Relaxed structures from a DFT study of these cases:
- an N vacancy with added H near the interface of Al2SiO5 on GaN(0001)
- an N vacancy near the interface of Al2SiO5 on GaN(0001)

They can include metastable forms and reference structures, such as a clean host or a free molecule. Learned potentials proposed many of the starting structures, and made any amorphous part.

A periodic cell (Al30Ga75H5N74O76Si15), relaxed in r2SCAN:
275
Lattice="11.4785 0 0 -0.4415 11.47 0 0.5053 -0.5656 23.5528" pbc="T T T"
N 3.578 0.927 0.046
N 11.23 4.779 0.003
N 4.935 6.293 0.004
N 10.361 7.812 0.036
N 1.015 10.047 0.024
N 0.478 1.652 0.075
N 2.683 4.001 0.144
N 8.074 5.555 0.089
N 7.233 8.607 0.074
N 9.394 10.852 0.068
Ga 8.47 0.709 0.502
Ga 5.38 1.5 0.509
Ga 7.578 3.728 0.555
Ga 4.506 4.519 0.613
Ga 9.879 6.01 0.628
Ga 6.685 6.824 0.64
Ga 5.831 9.823 0.59
Ga 2.799 10.553 0.617
Ga 2.24 2.207 0.711
Ga 10.707 3.012 0.658
Ga 3.599 7.503 0.675
Ga 0.708 8.192 0.695
Ga 8.978 9.05 0.705
Ga -0.307 11.337 0.703
Ga 1.457 5.375 0.754
N 8.48 0.675 2.483
N 5.401 1.441 2.49
N 7.606 3.732 2.524
N 5.847 9.876 2.548
N 2.3 2.186 2.634
N 10.697 2.973 2.603
N 4.519 4.494 2.583
N 9.832 6.032 2.587
N 6.729 6.8 2.596
N 3.642 7.558 2.641
N 0.571 8.32 2.642
N 8.96 9.084 2.629
N 2.76 10.611 2.575
N -0.333 11.364 2.627
N 1.433 5.272 2.692
Ga 6.723 0.183 3.177
Ga 3.65 0.918 3.212
Ga 8.918 2.457 3.178
Ga 5.843 3.221 3.178
Ga 2.766 3.979 3.241
Ga 8.054 5.517 3.193
Ga 4.969 6.272 3.223
Ga 7.168 8.587 3.208
Ga 4.089 9.349 3.222
Ga 9.362 10.883 3.22
Ga 0.533 1.687 3.255
Ga 11.137 4.754 3.251
Ga 1.891 7.054 3.298
Ga 10.281 7.807 3.252
Ga 1.007 10.105 3.256
N 6.729 0.176 5.139
N 8.931 2.454 5.136
N 5.844 3.222 5.137
N 3.639 0.923 5.17
N 0.544 1.686 5.203
N 2.757 3.976 5.192
N 11.144 4.749 5.192
N 8.055 5.517 5.152
N 4.961 6.279 5.171
N 1.878 7.057 5.233
N 10.273 7.821 5.198
N 7.166 8.588 5.163
N 4.081 9.351 5.177
N 0.996 10.117 5.204
N 9.373 10.882 5.17
Ga 11.577 -0.097 5.84
Ga 8.492 0.681 5.798
Ga 5.401 1.447 5.789
Ga 2.317 2.196 5.828
Ga 10.692 2.965 5.802
Ga 7.608 3.728 5.776
Ga 4.524 4.497 5.799
Ga 1.437 5.259 5.817
Ga 9.821 6.03 5.796
Ga 6.723 6.795 5.786
Ga 3.657 7.563 5.822
Ga 0.559 8.339 5.849
Ga 8.931 9.095 5.805
Ga 5.842 9.863 5.804
Ga 2.761 10.616 5.84
N 8.503 0.68 7.749
N 5.389 1.454 7.736
N 7.609 3.726 7.73
N 4.512 4.503 7.746
N 9.835 6.033 7.737
N 6.715 6.794 7.734
N 11.569 -0.102 7.805
N 2.309 2.194 7.795
N 10.701 2.968 7.751
N 1.44 5.266 7.762
N 3.656 7.559 7.763
N 0.571 8.355 7.8
N 8.935 9.091 7.758
N 5.835 9.864 7.756
N 2.753 10.611 7.802
Ga 8.057 5.527 8.322
Ga 6.724 0.191 8.355
Ga 3.649 0.918 8.421
Ga 0.527 1.689 8.406
Ga 8.94 2.465 8.384
Ga 5.832 3.238 8.373
Ga 2.759 3.997 8.402
Ga 11.155 4.752 8.368
Ga 4.954 6.276 8.412
Ga 1.896 7.052 8.396
Ga 10.276 7.82 8.375
Ga 7.162 8.576 8.375
Ga 4.078 9.324 8.439
Ga 9.352 10.862 8.437
Ga 0.995 10.136 8.483
N 8.075 5.542 10.247
N 6.717 0.221 10.278
N 8.951 2.483 10.344
N 5.822 3.256 10.317
N 11.169 4.75 10.318
N 1.903 7.05 10.327
N 10.307 7.808 10.31
N 7.149 8.565 10.313
N 3.645 0.914 10.387
N 0.507 1.686 10.369
N 2.747 4 10.368
N 4.946 6.255 10.367
N 4.075 9.298 10.39
N 9.312 10.851 10.416
N 0.984 10.17 10.495
Ga 5.41 1.459 10.948
Ga 2.293 2.201 10.889
Ga 7.602 3.788 10.862
Ga 9.832 6.035 10.861
Ga 6.722 6.776 10.899
Ga 0.585 8.318 10.937
Ga 5.849 9.879 10.907
Ga 8.443 0.708 10.977
Ga 10.701 3 10.979
Ga 4.509 4.502 11.04
Ga 1.438 5.296 10.956
Ga 8.913 9.013 11.021
Ga 11.488 -0.071 11.058
Ga 3.645 7.521 11.114
Ga 2.82 10.592 11.118
H 9.026 8.646 12.499
O 6.023 10.339 12.616
O 7.569 3.831 12.709
O 9.788 5.669 12.707
O 6.845 6.418 12.687
O 0.964 8.187 12.742
O 8.352 1.087 12.845
O 5.461 1.808 12.808
O 2.241 2.09 12.752
O 11.087 0.37 12.909
O 11.102 3.154 12.882
O 4.182 4.155 12.904
O 1.188 5.456 12.854
O 3.578 7.087 12.893
O 3.335 10.489 12.88
Al 7.114 2.262 13.423
Al 0.618 1.776 13.507
Al 11.145 4.83 13.475
Al 8.186 5.433 13.511
Al 3.873 2.244 13.602
Al 2.158 6.659 13.779
Al 9.509 0.186 13.898
O 8.147 10.095 14.018
Si 6.461 10.082 14.106
Si 0.561 8.835 14.167
Al 6.365 7.057 14.295
Si 4.302 4.768 14.429
O 1.35 10.218 14.41
Si 2.884 10.818 14.375
O 10.505 8.902 14.477
O 8.14 7.053 14.623
O 5.944 8.66 14.648
O 3.456 0.918 14.672
O 5.577 5.604 14.842
O 8.707 4.492 14.901
Al 8.848 8.647 14.862
O 7.108 2.408 15.094
O 4.109 3.26 15.132
O 2.957 5.497 15.055
O 1.159 7.551 15.058
O 6.491 -0.269 15.164
O 0.771 1.724 15.178
O 11.169 5.241 15.243
O 9.716 0.75 15.483
O 3.567 10.287 15.827
Si 9.746 4.751 16.028
Al 0.078 6.751 16.392
O 8.643 9.257 16.431
Al 1.047 0.829 16.563
Si 6.665 2.445 16.586
Al 5.635 -0.373 16.657
Al 3.632 2.376 16.724
O 5.303 1.517 16.84
O 10.091 3.356 16.837
O 0.74 10.583 16.824
O 1.751 3.491 16.922
Al 2.771 4.995 16.893
Al 9.481 1.375 17.025
O 9.713 6.106 16.964
O 6.581 3.893 17.239
O 2.674 0.979 17.302
O 1.5 6.18 17.271
O 11.177 8.14 17.389
Al 2.665 10.663 17.364
O 7.76 1.61 17.54
O 3.977 6.623 17.548
Al 11.702 3.234 17.679
O 3.979 3.869 17.741
O 6.758 6.757 17.749
Si 8.156 9.707 17.848
O 6.541 10.138 17.772
O 11.304 1.389 17.875
Si 0.398 9.434 17.93
O 2.047 9.081 18.107
Al 2.483 7.364 18.183
O 4.213 10.814 18.205
O 9.364 -0.274 18.261
Al 8.468 6.731 18.258
Si 5.342 6.9 18.48
Al 5.522 4.084 18.604
O 8.463 8.449 18.832
O 11.316 4.075 19.137
O 4.974 8.301 19.225
Al 5.427 10.056 19.219
O 11.286 10.214 19.18
Al 10.766 0.152 19.255
O 8.848 5.306 19.3
Al 7.528 1.74 19.4
O 9.16 2.536 19.446
O 5.327 5.603 19.544
O 6.185 2.834 19.661
Si 9.781 4.078 19.68
O 2.099 6.85 19.725
O 7.052 0.098 19.982
O 10.704 0.896 20.908
O 5.322 10.021 21.094
O 11.524 5.962 21.249
Si 2.415 6.441 21.19
O 1.738 -0.388 21.345
O 1.424 2.609 21.348
O 10.127 3.762 21.307
O 9.329 7.357 21.349
O 2.911 9.036 21.25
O 8.007 9.871 21.347
O 7.658 1.996 21.356
O 4.585 2.736 21.435
O 2.265 4.828 21.421
O 6.297 7.52 21.38
O 0.196 8.644 21.39
Al 9.437 2.115 21.545
Si 6.235 2.973 21.522
O 6.696 4.518 21.515
Al 5.634 5.888 21.52
O 3.996 6.687 21.546
Si 6.721 10.814 21.488
Al 0.43 4.273 21.618
Al 4.574 8.45 21.581
Al 7.878 8.165 21.729
Al 0.853 1.006 21.766
Al 3.023 3.291 21.85
Si 10.848 7.296 21.806
Si 1.506 9.547 21.788
H 1.791 7.118 22.312
H 4.019 0.355 22.579
H 8.546 5.01 22.621
H 9.906 10.213 22.601
N 7.161 -0.345 23.268
N 9.479 1.925 23.444
N 6.31 2.701 23.428
N 4.588 8.704 23.533

A periodic cell (Al30Ga75H5N74O76Si15, charge +1, net moment 1 μB), relaxed in r2SCAN:
275
Lattice="11.4785 0 0 -0.4415 11.47 0 0.5053 -0.5656 23.5528" pbc="T T T"
N 3.596 0.91 0.027
N 2.675 3.894 0.048
N 7.236 8.566 0.037
N 0.989 10.226 0.011
N 0.43 1.675 0.075
N 8.052 5.567 0.096
N 10.391 7.852 0.095
N 9.36 10.857 0.077
H 1.992 6.591 0.263
Ga 8.449 0.722 0.509
Ga 5.381 1.496 0.498
Ga 5.846 9.819 0.545
Ga 10.652 3.022 0.646
Ga 7.538 3.74 0.56
Ga 4.455 4.509 0.599
Ga 9.875 6.017 0.633
Ga 6.643 6.81 0.628
Ga 3.628 7.591 0.648
Ga 2.814 10.561 0.604
Ga 2.233 2.14 0.688
Ga 1.416 5.137 0.733
Ga 0.703 8.425 0.738
Ga 8.94 9.059 0.724
Ga -0.368 11.394 0.733
N 8.46 0.678 2.482
N 5.388 1.436 2.477
N 7.578 3.734 2.518
N 5.829 9.866 2.512
N 2.279 2.174 2.611
N 10.668 2.979 2.588
N 4.48 4.486 2.561
N 9.813 6.034 2.578
N 6.692 6.795 2.58
N 3.603 7.553 2.592
N 8.93 9.085 2.634
N 2.746 10.608 2.56
N -0.361 11.37 2.643
N 1.403 5.247 2.652
N 0.544 8.339 2.654
Ga 6.703 0.173 3.167
Ga 3.637 0.915 3.203
Ga 8.891 2.458 3.178
Ga 5.817 3.218 3.168
Ga 2.741 3.962 3.241
Ga 8.026 5.519 3.185
Ga 4.932 6.265 3.205
Ga 7.136 8.58 3.204
Ga 4.07 9.345 3.206
Ga 9.335 10.884 3.233
Ga 0.51 1.697 3.253
Ga 11.108 4.751 3.255
Ga 1.859 7.041 3.263
Ga 10.253 7.811 3.252
Ga 0.996 10.125 3.274
N 6.712 0.168 5.127
N 8.914 2.453 5.129
N 5.825 3.221 5.122
N 8.037 5.517 5.139
N 3.625 0.92 5.157
N 0.527 1.688 5.195
N 2.737 3.97 5.181
N 11.125 4.748 5.185
N 4.937 6.277 5.15
N 1.859 7.048 5.199
N 10.255 7.819 5.191
N 7.146 8.584 5.154
N 4.065 9.344 5.156
N 0.984 10.12 5.208
N 9.355 10.879 5.172
Ga 11.561 -0.095 5.84
Ga 8.473 0.679 5.794
Ga 5.388 1.444 5.778
Ga 2.302 2.19 5.823
Ga 10.674 2.963 5.799
Ga 7.59 3.728 5.766
Ga 4.506 4.495 5.789
Ga 1.42 5.257 5.809
Ga 9.802 6.029 5.792
Ga 6.702 6.792 5.775
Ga 3.635 7.56 5.809
Ga 0.546 8.334 5.837
Ga 8.912 9.09 5.803
Ga 5.824 9.856 5.8
Ga 2.754 10.613 5.837
N 8.494 0.677 7.741
N 5.384 1.452 7.722
N 10.692 2.963 7.743
N 7.6 3.724 7.716
N 4.502 4.501 7.733
N 1.429 5.265 7.75
N 9.823 6.03 7.727
N 6.702 6.79 7.721
N 11.561 -0.103 7.798
N 2.301 2.189 7.784
N 3.642 7.56 7.75
N 0.564 8.351 7.785
N 8.924 9.085 7.751
N 5.822 9.857 7.751
N 2.751 10.608 7.794
Ga 6.716 0.185 8.344
Ga 8.045 5.523 8.312
Ga 3.646 0.916 8.411
Ga 0.52 1.687 8.399
Ga 8.93 2.463 8.376
Ga 5.825 3.236 8.36
Ga 2.747 3.993 8.388
Ga 11.143 4.748 8.357
Ga 4.942 6.275 8.397
Ga 1.886 7.05 8.389
Ga 10.27 7.816 8.364
Ga 7.152 8.571 8.369
Ga 4.067 9.321 8.445
Ga 9.345 10.857 8.426
Ga 0.991 10.134 8.47
N 8.07 5.536 10.235
N 6.72 0.212 10.265
N 8.948 2.479 10.336
N 5.823 3.254 10.304
N 11.16 4.742 10.303
N 4.939 6.256 10.349
N 1.899 7.047 10.32
N 10.31 7.802 10.298
N 7.146 8.56 10.308
N 3.655 0.915 10.374
N 0.509 1.684 10.361
N 2.738 3.996 10.353
N 4.068 9.296 10.409
N 9.315 10.842 10.405
N 0.99 10.171 10.476
Ga 9.828 6.03 10.846
Ga 5.424 1.456 10.93
Ga 2.297 2.195 10.875
Ga 7.601 3.784 10.86
Ga 1.425 5.292 10.935
Ga 6.717 6.769 10.886
Ga 0.584 8.323 10.926
Ga 5.851 9.875 10.904
Ga 11.494 -0.077 11.037
Ga 8.448 0.699 10.957
Ga 10.7 2.993 10.973
Ga 4.504 4.501 11.008
Ga 8.916 9.004 11.009
Ga 3.639 7.507 11.112
Ga 2.816 10.604 11.121
H 9.046 8.624 12.483
O 6.035 10.35 12.612
O 2.28 2.047 12.743
O 7.587 3.818 12.712
O 9.779 5.656 12.689
O 6.829 6.393 12.671
O 1.004 8.253 12.723
O 8.386 1.064 12.826
O 5.511 1.793 12.797
O 1.157 5.466 12.828
O 11.121 0.345 12.893
O 11.121 3.139 12.878
O 4.187 4.151 12.864
O 3.586 7.043 12.894
O 3.305 10.636 12.902
Al 7.165 2.242 13.423
Al 0.643 1.756 13.498
Al 3.92 2.237 13.542
Al 11.127 4.821 13.467
Al 8.185 5.429 13.501
Al 2.163 6.611 13.763
Al 9.547 0.16 13.863
O 8.191 10.065 14
Si 6.503 10.069 14.088
Si 0.614 8.844 14.171
Al 6.357 7.063 14.265
Si 4.315 4.761 14.393
Si 2.901 10.873 14.426
O 10.554 8.841 14.502
O 1.397 10.21 14.513
O 8.133 7.048 14.59
O 5.944 8.663 14.623
O 3.545 0.988 14.764
O 5.536 5.647 14.84
Al 8.882 8.615 14.841
O 8.717 4.53 14.919
O 2.884 5.337 15.016
O 1.233 7.542 15.03
O 7.268 2.369 15.1
O 4.266 3.236 15.053
O 6.584 -0.297 15.178
O 0.848 1.689 15.151
O 11.157 5.291 15.227
O 9.753 0.717 15.45
O 3.627 10.337 15.848
Si 9.741 4.839 16.05
Al 0.091 6.807 16.331
O 8.619 9.16 16.433
Al 3.952 2.211 16.518
Si 6.835 2.44 16.591
Al 1.2 1.207 16.718
Al 5.274 11.013 16.656
O 5.521 1.441 16.834
Al 2.517 4.721 16.773
Al 9.509 1.097 17.047
O 10.007 3.558 17.008
O 9.717 6.225 16.952
O 0.811 10.86 16.964
O 1.43 3.341 17.069
O 6.572 3.879 17.213
O 1.5 6.116 17.201
O 2.866 1.104 17.347
O 11.277 8.258 17.262
Al 2.709 10.758 17.383
O 3.904 3.809 17.545
O 4.066 6.869 17.46
O 7.9 1.639 17.605
O 6.75 6.805 17.817
O 6.568 10.079 17.795
Al 11.455 3.289 17.941
Si 0.46 9.546 17.877
Si 8.172 9.63 17.854
O 11.199 1.436 17.989
Al 2.501 7.391 17.993
O 2.09 9.133 18.014
O 9.409 -0.365 18.234
Al 8.46 6.77 18.23
O 4.272 10.821 18.217
Al 5.424 4.08 18.516
Si 5.313 6.96 18.503
O 8.519 8.435 18.886
O 11.289 10.163 19.197
Al 10.769 0.093 19.302
O 8.796 5.408 19.338
Al 5.457 10.075 19.251
Al 7.502 1.778 19.434
O 11.284 4.203 19.425
O 4.994 8.318 19.389
O 5.174 5.595 19.491
O 9.117 2.652 19.604
O 6.122 2.84 19.599
O 2.102 6.934 19.572
Si 9.667 4.196 19.822
O 7.163 0.077 19.99
O 10.623 0.894 20.926
Si 2.308 6.265 20.943
O 2.336 4.651 21.081
O 5.316 10.067 21.108
O 1.743 -0.301 21.27
O 1.343 2.564 21.323
O 2.858 9.045 21.261
O 7.994 9.75 21.344
O 7.585 2.013 21.362
O 4.557 2.52 21.403
O 10.038 3.928 21.439
O 9.469 7.225 21.38
O 6.267 7.435 21.392
O 0.186 8.757 21.44
Si 6.158 2.932 21.521
Al 0.445 4.211 21.518
O 6.544 4.494 21.486
Al 5.495 5.863 21.533
O 0.631 6.203 21.518
Al 4.535 8.458 21.477
Si 6.762 10.767 21.493
Al 9.371 2.181 21.552
O 3.77 6.682 21.581
Al 7.913 8.029 21.689
Al 0.767 0.992 21.787
Al 3.01 3.151 21.757
Si 1.508 9.663 21.792
Si 10.962 7.395 21.914
H 4.054 0.351 22.559
H 8.545 5.016 22.63
H 9.872 10.216 22.611
N 7.187 -0.349 23.254
N 9.434 1.94 23.435
N 6.273 2.709 23.428
N 11.699 4.201 23.486
N 5.373 5.729 23.54
N 4.603 8.736 23.464

A periodic cell (Al30Ga75H5N74O76Si15, charge -2), relaxed in r2SCAN:
275
Lattice="11.4785 0 0 -0.4415 11.47 0 0.5053 -0.5656 23.5528" pbc="T T T"
N 4.885 6.352 0.031
N 10.391 7.8 0.037
N 1.011 10.061 0.016
N 3.574 0.939 0.053
N 0.47 1.63 0.086
N 8.058 5.557 0.103
N 7.256 8.601 0.089
N 9.39 10.841 0.084
N 2.638 4.016 0.154
Ga 8.461 0.684 0.517
Ga 5.377 1.509 0.491
Ga 7.56 3.737 0.577
Ga 4.461 4.558 0.608
Ga 9.895 6.005 0.616
Ga 5.876 9.851 0.595
Ga 2.791 10.542 0.61
Ga 2.23 2.213 0.711
Ga 10.686 2.966 0.679
Ga 1.329 5.396 0.742
Ga 6.661 6.83 0.652
Ga 3.518 7.639 0.688
Ga 0.932 8.012 0.685
Ga 9.022 9.017 0.706
Ga -0.295 11.302 0.704
N 8.485 0.656 2.501
N 5.409 1.434 2.486
N 7.606 3.722 2.543
N 2.305 2.166 2.641
N 10.697 2.946 2.627
N 4.521 4.484 2.587
N 9.843 6.008 2.591
N 6.74 6.788 2.61
N 8.976 9.063 2.639
N 5.867 9.869 2.564
N 2.774 10.595 2.58
N -0.323 11.343 2.638
N 1.434 5.226 2.728
N 3.673 7.548 2.69
N 0.594 8.288 2.657
Ga 6.727 0.175 3.183
Ga 3.655 0.9 3.203
Ga 8.918 2.439 3.185
Ga 5.84 3.212 3.178
Ga 2.766 3.96 3.241
Ga 8.068 5.511 3.194
Ga 4.978 6.264 3.228
Ga 10.313 7.786 3.235
Ga 7.183 8.576 3.21
Ga 4.103 9.336 3.229
Ga 1.019 10.067 3.239
Ga 9.374 10.861 3.222
Ga 0.541 1.663 3.259
Ga 11.144 4.731 3.262
Ga 1.907 7.022 3.298
N 5.85 3.208 5.146
N 6.735 0.168 5.153
N 3.647 0.912 5.175
N 0.551 1.671 5.217
N 8.935 2.441 5.151
N 2.77 3.957 5.21
N 11.144 4.732 5.214
N 8.063 5.506 5.164
N 4.974 6.26 5.191
N 10.281 7.807 5.204
N 7.175 8.577 5.176
N 4.091 9.345 5.196
N 1.004 10.103 5.208
N 9.38 10.869 5.181
N 1.888 7.038 5.251
Ga 11.587 -0.114 5.84
Ga 8.499 0.667 5.802
Ga 5.405 1.435 5.791
Ga 2.324 2.181 5.83
Ga 10.697 2.949 5.807
Ga 7.614 3.719 5.777
Ga 4.532 4.484 5.804
Ga 1.445 5.242 5.812
Ga 9.828 6.021 5.799
Ga 6.732 6.785 5.788
Ga 3.666 7.551 5.815
Ga 0.569 8.324 5.842
Ga 8.943 9.08 5.804
Ga 5.851 9.853 5.807
Ga 2.766 10.605 5.839
N 5.393 1.447 7.746
N 7.614 3.72 7.74
N 9.84 6.029 7.75
N 6.721 6.789 7.744
N 11.573 -0.111 7.816
N 8.509 0.672 7.761
N 2.313 2.184 7.807
N 10.705 2.958 7.765
N 4.518 4.496 7.76
N 1.445 5.257 7.77
N 3.662 7.553 7.769
N 0.576 8.348 7.807
N 8.942 9.084 7.768
N 5.843 9.859 7.768
N 2.756 10.604 7.811
Ga 8.062 5.522 8.321
Ga 6.73 0.185 8.36
Ga 3.652 0.909 8.424
Ga 0.531 1.678 8.411
Ga 8.944 2.457 8.387
Ga 5.837 3.231 8.373
Ga 2.763 3.988 8.399
Ga 11.161 4.745 8.365
Ga 4.96 6.271 8.409
Ga 1.902 7.046 8.39
Ga 10.283 7.816 8.377
Ga 7.17 8.571 8.376
Ga 4.083 9.318 8.436
Ga 9.358 10.854 8.444
Ga 0.998 10.128 8.487
N 6.722 0.221 10.288
N 5.826 3.253 10.32
N 11.173 4.748 10.323
N 8.078 5.542 10.252
N 1.909 7.049 10.329
N 10.311 7.81 10.321
N 7.154 8.563 10.319
N 3.647 0.909 10.398
N 0.507 1.68 10.383
N 8.953 2.479 10.355
N 2.75 3.996 10.37
N 4.95 6.254 10.371
N 4.081 9.296 10.393
N 9.313 10.849 10.435
N 0.986 10.168 10.513
Ga 5.41 1.458 10.947
Ga 2.294 2.199 10.889
Ga 7.606 3.787 10.857
Ga 9.836 6.035 10.855
Ga 6.724 6.776 10.898
Ga 0.591 8.315 10.94
Ga 5.854 9.877 10.906
Ga 8.446 0.707 10.995
Ga 10.703 2.999 10.981
Ga 4.512 4.5 11.033
Ga 1.444 5.295 10.95
Ga 8.915 9.011 11.033
Ga 11.488 -0.073 11.078
Ga 3.651 7.521 11.111
Ga 2.825 10.587 11.122
H 9.006 8.643 12.512
O 6.035 10.334 12.618
O 7.566 3.848 12.706
O 9.79 5.683 12.707
O 6.847 6.436 12.693
O 5.454 1.818 12.806
O 2.235 2.114 12.755
O 0.968 8.179 12.751
O 11.072 0.389 12.935
O 8.345 1.108 12.866
O 11.098 3.167 12.891
O 4.186 4.169 12.901
O 1.195 5.465 12.851
O 3.582 7.103 12.895
O 3.348 10.471 12.884
Al 7.101 2.283 13.419
Al 0.616 1.791 13.511
Al 11.151 4.846 13.465
Al 8.186 5.449 13.504
Al 3.87 2.261 13.602
Al 2.154 6.682 13.772
Al 9.499 0.23 13.948
O 8.15 10.127 14.035
Si 6.463 10.1 14.114
Si 0.561 8.846 14.169
Al 6.369 7.071 14.303
Si 4.294 4.785 14.423
O 1.342 10.237 14.387
Si 2.883 10.825 14.368
O 10.505 8.91 14.473
O 3.447 0.924 14.649
O 8.144 7.075 14.626
O 5.955 8.675 14.662
O 5.571 5.62 14.841
O 8.697 4.513 14.898
Al 8.848 8.67 14.868
O 2.954 5.524 15.045
O 7.055 2.446 15.083
O 4.088 3.281 15.127
O 1.163 7.573 15.068
O 6.474 -0.25 15.16
O 0.766 1.725 15.182
O 11.173 5.264 15.226
O 9.689 0.797 15.537
O 3.555 10.295 15.822
Si 9.752 4.77 16.01
Al 0.079 6.762 16.4
O 8.657 9.3 16.43
Al 1.007 0.798 16.555
Si 6.613 2.452 16.578
Al 5.63 -0.334 16.663
Al 3.563 2.41 16.728
O 5.24 1.538 16.816
O 10.116 3.369 16.785
O 0.724 10.558 16.801
O 1.786 3.503 16.878
Al 2.797 5.034 16.897
O 9.717 6.122 16.946
Al 9.444 1.442 17.093
O 6.559 3.897 17.238
O 2.638 0.976 17.288
O 1.501 6.192 17.27
O 11.172 8.139 17.404
Al 2.656 10.671 17.359
O 7.675 1.568 17.507
O 3.963 6.604 17.516
Al 0.25 3.232 17.628
O 6.763 6.76 17.705
O 3.968 3.879 17.753
O 6.54 10.157 17.771
O 11.318 1.397 17.869
Si 0.39 9.436 17.938
Si 8.157 9.73 17.852
O 2.043 9.093 18.109
Al 2.493 7.376 18.194
O 4.207 10.834 18.198
O 9.351 -0.252 18.281
Al 8.463 6.728 18.252
Si 5.346 6.89 18.443
Al 5.511 4.088 18.613
O 8.457 8.45 18.809
O 11.325 4.088 19.065
O 4.953 8.301 19.134
O 9.18 2.521 19.206
Al 5.411 10.038 19.198
O 11.268 10.236 19.165
Al 10.755 0.18 19.268
O 8.845 5.28 19.253
Al 7.537 1.766 19.395
O 5.328 5.616 19.512
Si 9.784 4.038 19.596
O 6.178 2.843 19.657
O 2.081 6.863 19.724
O 7.08 0.139 20.006
O 10.68 0.91 20.922
O 5.334 10.015 21.039
O 10.113 3.702 21.212
O 11.501 5.931 21.249
Si 2.411 6.427 21.183
O 1.709 -0.396 21.307
O 7.719 2.115 21.302
O 1.424 2.591 21.337
O 9.336 7.355 21.336
O 2.915 9.06 21.256
O 8.007 9.85 21.334
O 4.585 2.777 21.43
O 2.261 4.809 21.363
O 6.294 7.54 21.372
O 0.207 8.624 21.372
Si 6.237 3.014 21.523
O 6.672 4.564 21.509
O 3.992 6.71 21.506
Si 6.732 10.804 21.474
Al 0.409 4.246 21.616
Al 5.612 5.926 21.578
Al 4.568 8.481 21.628
Al 9.453 2.101 21.651
Al 7.886 8.151 21.75
Al 0.853 0.997 21.782
Si 10.855 7.282 21.824
Si 1.498 9.548 21.804
Al 3.012 3.295 21.863
H 1.785 7.104 22.297
H 4.009 0.357 22.585
H 8.524 5.012 22.634
H 9.904 10.2 22.617
N 7.176 -0.312 23.236
N 6.297 2.726 23.416
N 9.447 1.902 23.499
N 11.637 4.11 23.52
N 4.67 8.803 23.522
